Formula; Symmetry; System; Method; Remark; Result
clean m-HfO2(-111); -; C atom (bonded to 3 H and C) of intact adsorbed EtOH, coverage 0.76 per nm²; HSE06 ΔSCF on r2SCAN+rVV10 geometries; its lab check passed, but had no case like this; carbon 1s ionisation energy referred to the adsorbate-free surface's vacuum level after calibration against a single measured line 290.49 eV
the asymmetric 90.0° tilt grain boundary about [110], (-1 1 0)/(0 0 -1) in CsCl-type RuAl; -; -; r2SCAN; without spin, though a magnetic state lies lower; "V_exc per unit area 0.33 Å; nearest-neighbor Al-Al distance (shortest) 2.67 Å; minimum Al-Ru distance 2.37 Å; nearest-neighbor Ru-Ru distance (shortest) 2.38 Å"
the reaction H2* + Cl* → HCl* + H* on Si-terminated IrSi(011) (axes b < a < c); -; -; harmonic transition-state theory on optB88-vdW//rev-vdW-DF2; the same calculation in rev-vdW-DF2 missed its lab check on barriers; "common logarithm of the rate constant of the forward reaction in s⁻¹ per site, at 200 °C and unit coverages -0.5; common logarithm of the rate constant of the forward reaction in s⁻¹ per site, at 300 °C and unit coverages 1.2; common logarithm of the rate constant of the forward reaction in s⁻¹ per site, at 400 °C and unit coverages 2.4; lg(k_rev/s⁻¹) at 300 °C, site-normalised, unit coverages 10.3"
aluminum nitride (AlN); P6_3mc; periodically ordered alloy containing 1 Fe_Al per 8 Al lattice sites, wurtzite structure, neutral Al7FeN8 cell of symmetry P3m1, in tension along [0001], other stresses relaxed; r2SCAN; -; "lateral strain ε_lat parallel to [2-1-10] at 1% axial extension -0.2 %; lateral strain ε_lat parallel to [2-1-10] at 2.5% axial extension -0.5 %; lateral strain ε_lat parallel to [2-1-10] at 5% axial extension -0.9 %; lateral strain ε_lat parallel to [2-1-10] at 7.5% axial extension -1.2 %; lateral strain ε_lat parallel to [2-1-10] at 10% axial extension -1.4 %; lateral strain ε_lat parallel to [2-1-10] at 12.5% axial extension -1.6 %"